Calculated properties

With r2SCAN with HSE06 band edges, we obtain for Ar at an interstitial site (Ar_i) in ordered inverse spinel SnZn2O4 in P4_122 (remark: the carriers may be the host's own; a lower state may be missing; the guest may have taken a host atom's site; the host's gap may be too narrow; the carriers probably lie mostly on the host's atoms) a trap level E_t − E_v (2+/0) of 1.58 eV and a trap depth E_c − E_t (2+/0) of 1.69 eV.
With HSE06-D3(BJ)//r2SCAN+rVV10 with a ωB97M-V cluster correction, we obtain for the etch step (*C)3CH + HF(g) → (*C)2CHF + *CH (HF breaking the C-C back bond) on 1 ML H on diamond(111), i.e. one H atom per top-layer C atom (supercell cross-section 0.88 nm²) (remark: r2SCAN+rVV10 missed its lab check on barriers) a barrier height ΔE‡ above the adsorbed pre-reaction complex of 5.76 eV, an E(TS) − E(separated reactants) of 5.66 eV and a reverse activation energy of 0.61 eV.
Calculations on subsurface interstitial N under the Si/Ti-terminated TiSi(210) surface (axes b < c < a, the most weakly bound atom of an adsorbed layer of 5.1 N atoms/nm² (5 per cell), with the others left on the surface, most stable site 2.15 to 4.3 Å deep) with rev-vdW-DF2 yield a N height above the topmost atoms of the clean surface of -4.06 angstrom, a nearest N–Ti separation of 1.97 angstrom, a nearest N–Si separation of 2.03 angstrom, a minimum separation between this N and the remaining N adatoms of 4.84 angstrom and a q_Bader(N) of -1.74 e.
Calculations on (10-10) cleavage with B replacing N atoms at the fracture plane in TaN in P-6m2 (WC-type structure, 2.95 B per nm² or 1 per 4 primitive surface cells, neutral cell, cleaved between planes 1.70 Å apart, N-terminated on one side and Ta-terminated on the other) with RPBE on rescaled r2SCAN geometries (remark: not checked against measurements; may be of another magnetic state; the clean faces are a reconstruction, which may need heat to form) yield a change in relaxed ideal work of fracture per B atom (energy at the new surface minus that in the bulk, negative if embrittling) of 0.23 eV, a relative shift of the relaxed separation work from the pure-crystal value of 3.7 % and a relaxed cleavage energy (sum over both faces) of 3.02 J/m2.
Calculations on a Cd substitutional (Cd_Au) in Au in Fm-3m with PBEsol on r2SCAN geometries (remark: not checked against measurements) yield an E_sol(Cd) vs. bulk Cd of -0.59 eV.
Calculations on Pd substituting for Ga (Pd_Ga) in β-Ga2O3 in C2/m (octahedrally coordinated Ga site, q = +1) with PBEsol (partly with r2SCAN force constants) + T-matrix (remark: not checked against measurements; the defect's scattering is probably a little low; a charged defect's resonance can depend on the cell's size) yield a lowest resonance frequency in phonon scattering from the phase shifts, including broad resonances of 4.8 THz.
With PBEsol on HSE06 geometries, we obtain for the Al-Cu pair (Al_Hf–Cu_i) in m-HfO2 (charge -1, spin 1/2, about C1 symmetry, nucleus: Al with 5 O at 1.84 to 2.00 Å and 1 Cu at 2.53 Å, part of the defect, 2.53 Å from the atom with the most spin) (remark: this charge is never the stable one; the isotropic part lacks core polarization) an a_iso(²⁷Al) of -1.67 MHz and a b(²⁷Al) = (A_∥ − A_iso)/2 of 0.23 MHz.
With DFT (r2SCAN), we obtain for Sc at the Σ17 (530)[001] STGB in bcc Mo (solute swapped for a Mo atom 0.5 Å from the plane of the boundary, one per 0.87 nm² of boundary area) (remark: this method missed its lab check) a dopant or impurity segregation energy, bulk Mo substitutional site as zero (negative if trapped) of 0.29 eV.